Computed values

a SrPd2Ga2(112) slab [P4/nmm, #129] was studied in r²SCAN, where its surface energy γ equals 0.93 J/m^2.
a Zr4Al2S(001) slab [I-42d, #122] was studied in r²SCAN, where its surface energy γ equals 1.54 J/m^2.
Within HSE06, double perovskite Sr2NdBiO6 is found to have a HSE06 lattice thermal conductivity in the a direction at 300 K from the phonon BTE of 2.32 W m-1 K-1, a κph,b (300 K, HSE06 BTE) of 2.30 W m-1 K-1, a κL along c at 300 K (HSE06, phonon BTE) of 2.27 W m-1 K-1, a phonon MFP at 50% of cumulative κL at 300 K from the HSE06 Boltzmann transport equation of 24.3 nm, an average lattice thermal conductivity without isotope scattering at 300 K from the Boltzmann transport equation using HSE06 of 2.36 W m-1 K-1 and a four-phonon scattering fraction for heat-carrying phonons at 300 K (BTE, HSE06) of 16.2 %.
NiRhGe [Pnma, #62] was studied in r2SCAN+rVV10, where its volume per atom equals 12.7 Å3/atom.
Within HSE06, Li2CdGeTe4 [I-42m, #121] is found to have a largest eigenvalue of the κl tensor at 300 K (HSE06 + BTE) of 4.30 W m-1 K-1.
Y2AgAl3 [R-3m, #166] was studied in r²SCAN, where its root-mean-square Fermi speed ⟨v_F²⟩^(1/2) equals 5.36 10⁵ m/s, its unscreened plasma frequency along a equals 4.42 eV, its plasma frequency along the b axis equals 4.42 eV and its ωp,c equals 4.85 eV.
B2 TbBi was studied in r2SCAN+rVV10, where its ρ equals 10.58 g/cm³, its energy above the lowest-energy combination of other phases equals 373 meV per atom and its total density of states (TDOS) at EF equals 0.72 per eV per atom.
Within r2SCAN+rVV10, Ca3Au2Bi2 [Cmmm, #65] is found to have a spin polarization of the current (negative for minority spin) of 0.00 %, a root-mean-square Fermi speed ⟨v_F²⟩^(1/2) of 8.92 10⁵ m/s, a minimum plasma frequency over all directions of 3.33 eV, a bulk resistivity times mean free path, ρ0λ of 20.7 10⁻¹⁶ Ω m², a ρλ figure of merit along the optimum axis of 12.3 10⁻¹⁶ Ω m² and a ρ × λ (worst-case axis) of 33.8 10⁻¹⁶ Ω m².
Within r²SCAN, YMo2Co10 [Immm, #71] is found to have a largest local moment of 1.97 μB, a saturation magnetic polarisation Js of 1.11 T, an absolute value of the spin polarization at EF of 28 % and a magnetic energy difference ΔE = E_other − EFM (lowest-energy other order) of 87 meV per magnetic atom. When YMo2Co10 (ThMn12 type, I4/mmm) is measured, the saturation moment per atom is 1 μB (average per 3d transition metal atom).
Sr2GeN2 [Cmce, #64] was studied in r2SCAN+rVV10, where its spin polarization of the current (negative for minority spin) equals 0.00 %, its root-mean-square Fermi speed ⟨v_F²⟩^(1/2) equals 3.03 10⁵ m/s, its minimum plasma frequency over all directions equals 0.28 eV, its bulk resistivity times mean free path, ρ0λ equals 304.8 10⁻¹⁶ Ω m², its ρλ figure of merit along the optimum axis equals 154.7 10⁻¹⁶ Ω m² and its unscreened plasma frequency along a equals 1.06 eV.
Within HSE06+D3, In2SbAs [I-42d] is found to have a highest Γ-point phonon frequency without LO–TO splitting (HSE06) of 230 1/cm, a HSE06 IR intensity ratio I_max/ΣI of 33 %, an IR intensity of the strongest mode (HSE06) of 232 km/mol per formula unit, a volume-normalised total infrared band strength at the HSE06 level of 5.79 km/mol per Å³ and a position of the strongest IR peak (HSE06) of 212 1/cm.
Within r²SCAN, PrPa2O6 [P-3m1, #164] is found to have a ρ of 9.27 g/cm³, an energy above the lowest-energy combination of other phases of 3 meV per atom and a total density of states (TDOS) at EF of 0.31 per eV per atom.
Sc5Zr3N8 [R-3m, #166] was studied in r²SCAN, where its K0 equals 231 GPa.
MgB [R-3m, #166] was studied in r²SCAN, where its bulk resistivity at room temperature equals 5.8 uOhm cm.
NaErTi2O6 [Pmc21, #26] was studied in r2SCAN+rVV10 (remark: without LO-TO splitting), where its ω_max(Γ) equals 825 1/cm.
Fe8Co2Ga [C2/m, #12] (gap: HSE06) was studied in Meep, on r2SCAN, where its two-pitch best-focus delta of the mask equals 9.5 nm and its contrast for dense lines and spaces on the mask equals 95.8 %.
Ca4Nb25O40 [P2/m] was studied in r²SCAN, where its E_f equals -2.63 eV/atom.
Th3WN6 [Cmc21, #36] was studied in DD-r2SCANH with spin-orbit coupling, where its computed band gap equals 3.41 eV.
ZrNbMo [P4/nmm, #129] was studied in r2SCAN+rVV10 (remark: the magnetic order is undecided), where its net spin moment equals 0.15 μB/atom.
Within r2SCAN+rVV10, La3YS6 [R-3] is found to have a r2SCAN-BTE phonon thermal conductivity at 300 K, maximised over all directions of 3.94 W m-1 K-1.
Within HSE06, Ga2Si2O7 [C2/c, #15] (temperature: 300) is found to have an average lattice thermal conductivity without isotope scattering at 300 K from the Boltzmann transport equation using HSE06 of 13.13 W m-1 K-1, a four-phonon scattering fraction for heat-carrying phonons at 300 K (BTE, HSE06) of 8.0 % and a phonon MFP at 50% of cumulative κL at 300 K from the HSE06 Boltzmann transport equation of 116.0 nm.
Zn2GeO4 [Pnma, #62] was studied in r²SCAN, where its ρ equals 4.82 g/cm³, its energy above the lowest-energy combination of other phases equals 42 meV per atom and its atomisation energy per atom equals 4.28 eV/atom. Experiment gives Zn2GeO4 (R-3) a density of 4.823 g/cm³.
Ag2SnF8 [C2/m, #12] was studied in HSE06, where its computed lowest direct bandgap equals 2.67 eV.
Within r²SCAN, Sr3Cu4Sb4 [C2/m, #12] is found to have an ω_log (r2SCAN) of 9.9 meV and an electron–phonon coupling constant times mean square phonon energy in r2SCAN of 23 meV².